[r²SCAN+rVV10 with HSE06 band edges] Cu(110) (Fm-3m) on top of CsGeI3(11-20) (R3m) (remark: this method failed a lab check: a barrier's change between two metals on one substrate): Ec − EF at the interface = 1.40 eV, EF − Ev at the interface = -0.335 eV
[r²SCAN+rVV10] Ta2GaC(0001) (P6_3/mmc)/SiGe(110) (F-43m): minimum interfacial distance = 2.56 angstrom, dipole potential step across the interface = 0.262 eV
[r²SCAN+rVV10] V2AlC(0001) (P6_3/mmc)/TlI(010) (Cmcm): minimum interfacial distance = 2.61 angstrom, dipole potential step across the interface = 0.870 eV
[r²SCAN] HfB2/InAlAs2(110) Schottky junction: specific interfacial energy = 1.84 J/m^2
[r²SCAN+rVV10] Pbcn CaB2O4(001) on Fm-3m CaSe(100), fit 2: work of separation = 0.575 J/m^2, minimum interfacial distance = 2.36 angstrom, dipole potential step across the interface = -0.336 eV
[r²SCAN+rVV10 with HSE06 band edges] Nb(100) (Im-3m) on top of CaO(100) (Fm-3m) (remark: this method failed a lab check: a barrier's change between two metals on one substrate): Ec − EF at the interface = 0.733 eV, EF − Ev at the interface = 4.58 eV
[r²SCAN+rVV10] Hf3Al3C5(0001) (P6_3/mmc)/Cu(111) (Fm-3m), lattice match 2: work of separation = 3.23 J/m^2, minimum interfacial distance = 2.38 angstrom, ΔΦ (film relative to the substrate) = -1.63 eV
[r²SCAN+rVV10 with HSE06 band edges] GaTe monolayer contacted by AuIn2(111) (remark: this method failed a lab check: a barrier's change between two contacts, against spectra): Ec − EF at the interface = 0.567 eV, EF − Ev at the interface = 1.56 eV
[r²SCAN+rVV10 with HSE06 band edges] P63/mmc CuScO2(10-10) on P63/mmc WSe2(0001): barrier height for holes going from the film to the substrate = -0.469 eV, barrier height for electrons going from the substrate to the film = 1.77 eV
[r²SCAN+rVV10 with HSE06 band edges] MoSe2(0001) (P6_3/mmc)/SnF3(110) (Fm-3m) junction: barrier height for holes going from the film to the substrate = 2.55 eV, barrier height for electrons going from the substrate to the film = -0.0158 eV
[r²SCAN+rVV10 with HSE06 band edges] P-62m TaN(11-20) on F-43m TaRuSb(100) (remark: this method failed a lab check: a barrier's change between two metals on one substrate): Ec − EF at the interface = 0.907 eV, EF − Ev at the interface = 0.339 eV
[r²SCAN with HSE06 band edges] In3Hf on amorphous Al2O3 (remark: a learned potential made the glass; doubtful): EF − Ev at the interface = 4.36 eV